Simulation summary

r2SCAN+rVV10 predicts that TlBrCl4 in C2/c, #15 has an electron effective mass m* (in-plane) of 1.5 m0, an electron effective mass m_n* (density of states) of 1.3 m0, an effective density of states in the conduction band at room temperature of 3.7e+19 cm^-3, an E_CB2 − E_CB1 of 0.35 eV, a hole mass of 3.5 m0 and a hole eff. mass (in-plane) of 2.4 m0.

r2SCAN+rVV10 predicts that C14H13NO6Zn in P-1, #2 has an electron effective mass m* (in-plane) of 7.1 m0, an electron effective mass m_n* (density of states) of 7.8 m0, an effective density of states in the conduction band at room temperature of 5.4e+20 cm^-3, an E_CB2 − E_CB1 of 0.14 eV, a hole mass of 12 m0 and a hole eff. mass (in-plane) of 11 m0.

r2SCAN+rVV10 gives Pd2Se3 in Pmmn, #59 an electron effective mass m* (in-plane) of 1.0 m0, an electron effective mass m_n* (density of states) of 1.3 m0, an effective density of states in the conduction band at room temperature of 3.7e+19 cm^-3, an E_CB2 − E_CB1 of 0.00 eV, a hole mass of 0.55 m0 and a hole eff. mass (in-plane) of 0.39 m0.

r2SCAN+rVV10 gives MgGeO3 in P21/m, #11 an electron effective mass m* (in-plane) of 0.37 m0, an electron effective mass m_n* (density of states) of 0.39 m0, an effective density of states in the conduction band at room temperature of 6.1e+18 cm^-3, an E_CB2 − E_CB1 of 1.82 eV, a hole mass of 4.2 m0 and a hole eff. mass (in-plane) of 3.5 m0.

r2SCAN+rVV10 predicts that PuSI in Pmmn has an electron effective mass m* (in-plane) of 4.0 m0, an electron effective mass m_n* (density of states) of 5.8 m0, an effective density of states in the conduction band at room temperature of 3.5e+20 cm^-3, a ΔE to next CB (same spin) of 0.00 eV, an exchange splitting between the conduction band minima of the two spin channels of 1.40 eV and a hole mass of 0.68 m0.

r2SCAN+rVV10 gives AgMg3Cl8 in C2/m an electron effective mass m* (in-plane) of 12 m0, an electron effective mass m_n* (density of states) of 13 m0, an effective density of states in the conduction band at room temperature of 1.2e+21 cm^-3, a ΔE to next CB (same spin) of 4.54 eV, a hole mass of 2.1 m0 and a hole eff. mass (in-plane) of 1.8 m0.

r2SCAN+rVV10 gives VOF3 in Cm, #8 an electron effective mass m* (in-plane) of 44 m0, an electron effective mass m_n* (density of states) of 22 m0, an effective density of states in the conduction band at room temperature of 2.6e+21 cm^-3, an E_CB2 − E_CB1 of 0.05 eV, a hole mass of 39 m0 and a hole eff. mass (in-plane) of 44 m0.

r2SCAN+U+rVV10 predicts that FeMnCl6 in C2/m, #12 has an electron effective mass m* (in-plane) of 1.8 m0, an electron effective mass m_n* (density of states) of 3.2 m0, an effective density of states in the conduction band at room temperature of 1.4e+20 cm^-3, a ΔE to next CB (same spin) of 1.18 eV, an exchange splitting between the conduction band minima of the two spin channels of 2.39 eV and a hole mass of 1.5 m0.

r2SCAN+rVV10 gives AsP3 in Pm, #6 an electron effective mass m* (in-plane) of 0.18 m0, an electron effective mass m_n* (density of states) of 0.24 m0, an effective density of states in the conduction band at room temperature of 2.9e+18 cm^-3, an E_CB2 − E_CB1 of 1.57 eV, a hole mass of 0.42 m0 and a hole eff. mass (in-plane) of 0.36 m0.

r2SCAN+rVV10 gives Li2SeO3 in P-1, #2 an electron effective mass m* (in-plane) of 1.3 m0, an electron effective mass m_n* (density of states) of 1.4 m0, an effective density of states in the conduction band at room temperature of 4.2e+19 cm^-3, an E_CB2 − E_CB1 of 0.44 eV, a hole mass of 3.4 m0 and a hole eff. mass (in-plane) of 3.4 m0.

r2SCAN+rVV10 predicts that NpNaI4 in C2/m, #12 has an electron effective mass m* (in-plane) of 8.5 m0, an electron effective mass m_n* (density of states) of 9.3 m0, an effective density of states in the conduction band at room temperature of 7.1e+20 cm^-3, a ΔE to next CB (same spin) of 0.01 eV, an exchange splitting between the conduction band minima of the two spin channels of 0.71 eV and a hole mass of 2.3 m0.

r2SCAN+rVV10 predicts that InBrCl4 in C2/c, #15 has an electron effective mass m* (in-plane) of 5.0 m0, an electron effective mass m_n* (density of states) of 6.7 m0, an effective density of states in the conduction band at room temperature of 4.3e+20 cm^-3, an E_CB2 − E_CB1 of 0.01 eV, a hole mass of 3.4 m0 and a hole eff. mass (in-plane) of 2.4 m0.